formula, functional, remark, result
amorphous HfO2 gate dielectric on GaSb, dielectric-dependent PBE0, a learned potential made the glass; this method failed its lab check, theoretical E_g of the dielectric 6.232 eV
amorphous TiO2 gate dielectric on SiGe, dielectric-dependent PBE0, a learned potential made the glass; this method failed its lab check, theoretical E_g of the dielectric 4.660 eV
Pd3Sn(110) (Pm-3m)/AlF3(10-14) (R-3c) stack, r2SCAN+rVV10, -, shortest film–substrate distance 2.32 Å; interface dipole potential step ΔV -2.58 eV
H-terminated diamond(111) covered by TaIr, r2SCAN with HSE06 band edges, this method failed its lab check, barrier height Φ_Bn 4.39 eV; barrier height Φ_Bp 0.90 eV
Cu3PSe4(010) (Pmn21)/FeSi2(110) (Cmce) interface, r2SCAN+rVV10 with HSE06 band edges, -, valence band discontinuity ΔE_v (positive if higher in Cu3PSe4) -0.21 eV; conduction band discontinuity ΔE_c (positive if higher in Cu3PSe4) -0.76 eV
amorphous Hf0.7Sc0.3O1.85 gate dielectric on GaN, r2SCAN, a learned potential made the glass, density of the insulating layer 7.627 g cm⁻³; electronic contribution to the insulator's dielectric constant 4.119
NbAs(103) (I41md)/SiTe2(10-10) (P-3m1) stack, r2SCAN+rVV10, -, interfacial work of separation 0.75 J m⁻²; shortest film–substrate distance 2.60 Å; contact potential difference Φ(NbAs) − Φ(SiTe2) 0.30 eV
"AlAs(111)A (F-43m)/GaP(111)B (F-43m) interface, lattice match 3", r2SCAN+rVV10 with dielectric-dependent hybrid r2SCAN band edges, not checked against measurements, valence band discontinuity ΔE_v (positive if higher in AlAs) 0.01 eV; conduction band discontinuity ΔE_c (positive if higher in AlAs) -0.06 eV
LaSF(001) (P4/nmm)/Cu2ZnSiTe4(001) (I-42m) interface, r2SCAN+rVV10 with HSE06 band edges, -, valence band discontinuity ΔE_v (positive if higher in LaSF) -2.21 eV; conduction band discontinuity ΔE_c (positive if higher in LaSF) -0.73 eV
ScGa3 on 3C-SiC(001), r2SCAN with HSE06 band edges, this method failed its lab check, barrier height Φ_Bn 0.16 eV; barrier height Φ_Bp 2.06 eV
R3m GeTe(11-20) on I41/amd TiO2(101), r2SCAN+rVV10, -, interfacial work of separation 0.32 J m⁻²; shortest film–substrate distance 2.00 Å; interface dipole potential step ΔV -0.26 eV
La2O3(0001) (P-3m1)/MgSiAs2(110) (I-42d) interface, r2SCAN+rVV10 with HSE06 band edges, -, valence band discontinuity ΔE_v (positive if higher in La2O3) -1.88 eV; conduction band discontinuity ΔE_c (positive if higher in La2O3) 1.64 eV